Computed values

SiO2 on (001) silicon, Si atom (bonded to 3 Si at 2.33 to 2.38 Å and 1 Al at 2.41 Å; bonded to the added Al; 1.9 Å into the Si from the interface) at a Si dangling bond (backed by three Si, a model of the Pb1 centre) with Al in place of the Si (charge 0; 0.8 Å into the Si from the interface) in a stack by r²SCAN ΔSCF on HSE06 geometries (remark: atoms' shifts narrowly missed their lab check; one small model of the interface; the frozen core made Si's shifts 12% too large in test molecules) → core-level Si 2p binding-energy shift (relative to the mean line inside the Si without the defect) -0.35 eV
m-HfO2(001)/a-SiO2 heterostructure, Si atom (bonded to 4 O at 1.60 to 1.64 Å; 7.7 Å from the defect's centre; 4.8 Å into the amorphous SiO2 from the other interface) at interstitial H (charge +1; 1.3 Å into the amorphous SiO2 from the interface) in a stack by PBEsol ΔSCF on HSE06 geometries (remark: atoms' shifts narrowly missed their lab check; one small model of the interface; the frozen core made Si's shifts 12% too large in test molecules) → core-level Si 2p binding-energy shift (relative to the mean line inside the amorphous SiO2 without the defect) -0.09 eV, initial-state part of the Si 2p shift (relative to the mean line inside the amorphous SiO2 without the defect) -0.04 eV, final-state (screening) part of the Si 2p shift (relative to the mean line inside the amorphous SiO2 without the defect) -0.05 eV